First-principles data

At the r2SCAN+rVV10 level, the palladium(111)/cadmium fluoride (111) interface shows an equilibrium interface separation d_eq of 2.29 Å.

At the r2SCAN+rVV10 level, the iridium(111)/tin dioxide (110) interface shows an equilibrium interface separation d_eq of 1.86 Å.

At the r2SCAN+rVV10 level, the rhodium(111)/lead fluoride (110) interface shows an equilibrium interface separation d_eq of 2.26 Å.

At the r2SCAN+rVV10 level, the gold(111)/lead(II) oxide (001) interface shows an equilibrium interface separation d_eq of 2.87 Å.

At the r2SCAN+rVV10 level, the tantalum(110)/Sr-ended strontium zirconate (010) interface shows an equilibrium interface separation d_eq of 2.44 Å.

At the r2SCAN+rVV10 level, the antimony(0001)/lithium fluoride (001) interface shows an equilibrium interface separation d_eq of 3.57 Å.

At the r2SCAN+rVV10 level, the nickel(111)/lithium gallate (010) interface shows an equilibrium interface separation d_eq of 1.78 Å.

At the r2SCAN+rVV10 level, the silver(001)/lithium oxide (110) interface shows an equilibrium interface separation d_eq of 2.36 Å.